Computed values

## orthorhombic La<sub>2</sub>Ir (space group Pnma, No. 62)
r2SCAN results
reflectance at a wavelength of 450 nm: 37 %
reflectance at a wavelength of 550 nm: 39 %
reflectance at a wavelength of 633 nm: 55 %
reflectance at a wavelength of 650 nm: 56 %

## tetragonal CePt<sub>2</sub>AlSi (space group P4/nmm, No. 129)
r2SCAN results
n(Ce 5d) per atom summed over filled states: 2.2
centre of gravity of the occupied Ce 5d states with respect to the Fermi energy: -2.76 eV
n(Ce 4f) per atom summed over filled states: 1.1
centre of gravity of the occupied Ce 4f states with respect to the Fermi energy: -0.43 eV
n(Pt 5d) per atom summed over filled states: 8.9
centre of gravity of the occupied Pt 5d states with respect to the Fermi energy: -4.08 eV

## hexagonal aluminum monoselenide (AlSe) (space group P6<sub>3</sub>mc, No. 186)
r2SCAN+rVV10 results
Bader volume averaged over Al sites: 9.5 Å^3
Bader volume averaged over Se sites: 37.2 Å^3

## YVO4 (space group I41/amd)
r2SCAN results
compression modulus: 139 GPa
lab value: bulk modulus = 138 GPa

## orthorhombic Cs<sub>2</sub>Se<sub>5</sub> (space group P2<sub>1</sub>2<sub>1</sub>2<sub>1</sub>, No. 19)
r2SCAN + spin-orbit coupling results
spin splitting of the valence band: 22 meV
k-linear spin-splitting coefficient of the valence band: 0.23 eV Å
conduction-band spin splitting: 20 meV
conduction-band spin-splitting constant α: 0.15 eV Å

## rhombohedral PdCuZn<sub>6</sub> (space group R-3m, No. 166)
r2SCAN results
reflectance trough wavelength: 660 nm
reflectance at the local minimum of the reflection spectrum: 54 %

## orthorhombic Sr<sub>2</sub>CuAuAl<sub>4</sub> (space group Amm2, No. 38)
r2SCAN results
E<sub>f</sub>: -0.4 eV per atom

## K5SrNbP4 (space group Cc)
r2SCAN + spin-orbit coupling results
spin splitting of the valence band: 4 meV
conduction-band spin splitting: 5 meV

## tetragonal Tl<sub>2</sub>SeBr<sub>2</sub>Cl<sub>4</sub> (space group I4/m, No. 87)
r2SCAN+rVV10 results
compression modulus: 23 GPa

## tetragonal Ca<sub>2</sub>RhIn<sub>8</sub> (space group P4/mmm, No. 123)
r2SCAN results
real part of the relative permittivity at 633 nm: -21
optical dielectric constant (imaginary part, 633 nm): 25

## tetragonal CoNi<sub>3</sub>Ga<sub>4</sub> (space group I4/mmm, No. 139)
r2SCAN results
11 component of the elastic stiffness tensor in Voigt notation: 285 GPa
12 component of the elastic stiffness tensor in Voigt notation: 78.2 GPa
13 component of the elastic stiffness tensor in Voigt notation: 151 GPa
33 component of the elastic stiffness tensor in Voigt notation: 219 GPa
44 component of the elastic stiffness tensor in Voigt notation: 101 GPa
66 component of the elastic stiffness tensor in Voigt notation: 33.4 GPa

## orthorhombic ordered AgIn<sub>0.5</sub>Al<sub>0.5</sub> (space group Pmm2, No. 25)
r2SCAN results
imaginary dielectric function ε<sub>2</sub> (interband only) at 3 eV: 12
imaginary dielectric function ε<sub>2</sub> (interband only) at 5 eV: 2.6

## C10H12INO6S (space group P1)
r2SCAN+rVV10 results
E<sub>f</sub>: -0.3 eV per atom

## orthorhombic Na<sub>2</sub>PbBr<sub>4</sub> (space group Cmmm, No. 65)
r2SCAN shifted to the HSE06 gap + spin-orbit coupling results
E<sub>onset</sub> (direct absorption, α = 1/μm): 3.66 eV
calculated offset of the absorption onset above the band gap: 0.15 eV
E<sub>onset</sub> (direct absorption, α = 10/μm): 3.80 eV
coefficient of direct absorption for 589 nm light: 0.00 per μm
maximum theoretical PV efficiency for a 0.5-micrometer-thick absorber (direct absorption only): 0.6 %

## orthorhombic Ta<sub>14</sub>NbAl (space group Cmmm, No. 65)
r2SCAN results
Bader volume averaged over Ta sites: 18.1 Å^3
Bader volume averaged over Nb sites: 17.0 Å^3
Bader volume averaged over Al sites: 15.0 Å^3

## monoclinic Pu<sub>3</sub>Br<sub>7</sub>F (space group Cm, No. 8)
r2SCAN+rVV10 results
largest local spin moment inside an integration sphere: 4.75 μB

## orthorhombic Rb<sub>7</sub>O<sub>2</sub>I<sub>3</sub> (space group Cmmm, No. 65)
HSE06 results
calculated band gap: 1.9 eV

## hexagonal Ho<sub>5</sub>Tl<sub>3</sub> (space group P6<sub>3</sub>/mcm, No. 193)
r2SCAN results
DOS at the Fermi level (SOC included): 1.02 per eV per atom

## La3Ir2PdSn3 (space group P-62m)
r2SCAN results
La 5d PDOS at E<sub>F</sub> (states/eV/La atom): 0.42
La 4f PDOS at E<sub>F</sub> (states/eV/La atom): 0.065
Ir 5d PDOS at E<sub>F</sub> (states/eV/Ir atom): 0.41
Pd 4d PDOS at E<sub>F</sub> (states/eV/Pd atom): 0.10
Sn 5s PDOS at E<sub>F</sub> (states/eV/Sn atom): 0.021
Sn 5p PDOS at E<sub>F</sub> (states/eV/Sn atom): 0.30

## Sr2Ca6IrPt (space group Fm-3m)
r2SCAN results
reflectance at a wavelength of 450 nm: 51 %
reflectance at a wavelength of 550 nm: 48 %
reflectance at a wavelength of 633 nm: 53 %
reflectance at a wavelength of 650 nm: 52 %

## tetragonal Pd<sub>3</sub>S (space group I-4, No. 82)
r2SCAN results
reflectance at a wavelength of 450 nm: 50 %
reflectance at a wavelength of 550 nm: 52 %
reflectance at a wavelength of 633 nm: 54 %
reflectance at a wavelength of 650 nm: 55 %

## VMn3Ir4 (space group Pmmm)
r2SCAN results
largest local spin moment inside an integration sphere: 3.60 μB

## orthorhombic KV<sub>4</sub>O<sub>10</sub> (space group Cmcm, No. 63)
r2SCAN+U results
imaginary dielectric function ε<sub>2</sub> (interband only) at 0.5 eV: 0.00
imaginary dielectric function ε<sub>2</sub> (interband only) at 0.75 eV: 0.00
imaginary dielectric function ε<sub>2</sub> (interband only) at 1 eV: 0.94
imaginary dielectric function ε<sub>2</sub> (interband only) at 1.25 eV: 4.2
imaginary dielectric function ε<sub>2</sub> (interband only) at 1.5 eV: 1.8
imaginary dielectric function ε<sub>2</sub> (interband only) at 2 eV: 0.42

## monoclinic AgHfVO<sub>5</sub> (space group C2/c, No. 15)
HSE06 results
calculated band gap: 3.5 eV

## SrY2Ag2Al7 (space group R-3m)
r2SCAN results
absorption cross section per unit volume of a small sphere in water from 400 to 700 nm: 13 μm²/μm³
absorption cross section per unit volume of a small sphere in water from 700 to 1350 nm: 4.6 μm²/μm³

## Sr3SnRuO7 (space group I4mm)
r2SCAN results
modulus of elasticity in shear: 80.0 GPa
elastic modulus (E): 203 GPa
negative ratio of transverse to axial strain: 0.27
ρ<sub>calc</sub>: 6.02 g cm⁻³
bulk modulus: 148 GPa
elastic anisotropy (universal index): 0.19

## monoclinic CdPaBr<sub>6</sub> (space group C2/m, No. 12)
r2SCAN+rVV10 results
m<sub>e</sub>*: 1.90 mₑ

## AgCdF6 (space group P-1)
r2SCAN shifted to the HSE06 gap results
refractive index at 589 nm nearly parallel to a*: 2.15
principal refractive index at 589 nm (26° from b): 2.40
index of refraction at 589 nm for light polarized 51° from the c-axis: 2.46

## rhombohedral La<sub>3</sub>Rh<sub>8</sub>Sn (space group R3m, No. 160)
r2SCAN results
n(Sn 5s) per atom summed over filled states: 1.5
centre of gravity of the occupied Sn 5s states with respect to the Fermi energy: -7.26 eV
n(Sn 5p) per atom summed over filled states: 2.3
centre of gravity of the occupied Sn 5p states with respect to the Fermi energy: -3.52 eV

## tetragonal Li<sub>2</sub>BeCl<sub>4</sub> (space group I-42m, No. 121)
r2SCAN results
convex hull distance ΔE<sub>hull</sub>: 6 meV atom⁻¹
cohesive energy: 3.63 eV per atom
ρ<sub>calc</sub>: 1.80 g cm⁻³

## orthorhombic MgNi<sub>2</sub>O<sub>3</sub>(O<sub>2</sub>) (space group Cmcm, No. 63)
r2SCAN+U results
DOS at the Fermi level: 0.14 per eV per atom

## orthorhombic bismuth arsenate (BiAsO<sub>4</sub>) (space group Cmcm, No. 63)
r2SCAN results
bandgap pressure coefficient α<sub>P</sub>: -14.5 meV/GPa
calculated ∂E<sub>g</sub>/∂(ln V): 0.78 eV
calculated volume deformation potential of the minimum direct band gap: -1.45 eV
bulk modulus: 53.7 GPa